According to r2SCAN-L, CsClF6 (space group R-3) (remark: doubtful: it includes the strain energy of another functional's geometry) has a formation enthalpy of -1.25 eV per atom.
According to r2SCAN meta-GGA, Ge₆MoV₂ (space group C222, no. 21) has a mean density of states in a window of roughly ±0.4 eV centred on EF of 0.454 states/eV per atom.
At the WC level, a neutral vacancy on the Ge sublattice (V_Ge) in GeSi₅ (space group P2, no. 3) (48-site supercell) shows a calculated electronic gap between occupied and empty levels of 0.000 eV.
At the rev-vdW-DF2 level, AlAsIn₃N₃ (space group Pm, no. 6) shows an optical reflectivity at a wavelength of 589 nm of 27.10 %, a real part of the complex refractive index at 589 nm of 3.118, a 589 nm extinction coefficient of 0.386, a real part of the complex refractive index at 193 nm of 1.841 and a 193 nm extinction coefficient of 1.752.
According to DFT (PBEsol), a neutral Na vacancy in NaPoSe2 (space group I41/amd) (32-atom cell, from the pure elements) (remark: doubtful) has an E_form of 2.28 eV.
At the HSE06 hybrid DFT level, the SScZr(100) surface (space group P4/nmm, no. 129) (film 7.2 angstroms in thickness) (remark: doubtful: it includes the strain energy of another functional's geometry) shows a surface formation energy of 1.46 J/m2.
At the GW (G₀W₀@r2SCAN) level, orthorhombic germanium selenide shows a calculated largest spacing between adjacent energy levels near the Fermi level of 1.244 eV and a calculated electronic gap between occupied and empty levels of 1.244 eV. In experiments on GeSe (Pnma), the band gap is 1.1 eV (orthorhombic distorted rocksalt).
According to DFT (PBEsol), Hf2Ti4In3 (space group C2/m) has a formation enthalpy of -0.16 eV per atom.
According to r2SCAN+D4, Ga incorporated on the Hg sublattice (Ga_Hg) in Cd₅HgSeTe₅ (space group P3m1, no. 156) (1 in every 4 substituted) (remark: doubtful: it includes the strain energy of another functional's geometry) has an energy of substitution of 0.27 eV.
At the DFT (PBEsol) level, KMgRbSnTe₄ (space group I222, no. 23) shows a formation enthalpy of -0.73 eV per atom.
According to MACE-MPA-0 (machine-learned potential), Ni8CuRhAl10 (space group I4/mmm) has a compression modulus of 171 GPa.
According to DFT (PBEsol), BaMgO₈S₂ (space group R3̄, no. 148) has a formation enthalpy of -2.20 eV per atom.
According to DFT (PBEsol), Ge₂Li₄OS₅ (space group Cm, no. 8) has a volume per atom of 17.8 A^3/atom.
According to HISS, the Ag₂In(010) surface (space group Pnma, no. 62) (film 4.2 angstroms in thickness) has a WF of 4.19 eV.
At the DFT-LDA level, the (11-20) surface of AgTlO2 (space group R-3m) (6.9 Å film) shows a mean density of states in a window of roughly ±0.2 eV centred on EF of 0.187 states/eV per atom.
At the r2SCAN meta-GGA level, Br incorporated on the O sublattice (Br_O) (4-fold site) in alpha-zinc orthovanadate (1 in every 16 substituted) shows an energy of substitution of 3.57 eV.
According to r2SCAN meta-GGA, CuMn₄Ti₅ (space group P4/mmm, no. 123) (remark: doubtful) has a unit cell dimension a of 3.013 angstrom, a c-axis length of 15.20 angstrom, a mass per unit volume of 6.293 g/cc, an avg. NN distance rNN of 2.591 angstrom and a shortest interatomic contact of 2.550 angstrom.
At the r2SCAN meta-GGA level, a (010) film of Ti4In (about 8 Å thick ({001} on the underlying tetragonal axes)) (remark: doubtful: the cells may be in different spin or electronic states, so their differences needn't come from the stated change) shows a mean density of states in a window of roughly ±0.2 eV centred on EF of 1.657 states/eV per atom.
At the HSE06 hybrid DFT level, Si₂Ti₃ (space group P4/mbm, no. 127) shows a mean density of states in a window of roughly ±0.4 eV centred on EF of 0.539 states/eV per atom.
According to LAK, Ba₃Bi₂S₈ (space group P3̄m1, no. 164) has a volume per atom of 31.1 A^3/atom.
According to r2SCAN+D3(BJ), a neutral vacancy on the S sublattice (V_S) (site 2 of 6) in S₆TaW₂ (space group Cm, no. 8) (27-atom simulation cell, with respect to the elemental phases) has an E_form of 3.53 eV.
At the r2SCAN meta-GGA level, Pd incorporated on the Ge sublattice (Pd_Ge) in orthorhombic magnesium germanium nitride (1 in every 8 substituted) shows an energy of substitution of 5.69 eV.
At the DFT (PBEsol) level, the (001) surface of Cu4ZrS4 (space group I-42m) (16.0 Å film) shows a valence band maximum below the vacuum level of 5.81 eV.
According to DFT (PBEsol), the AlCoCu(100) surface (space group P2₁/m, no. 11) (film 3.8 angstroms in thickness) has a WF of 4.47 eV.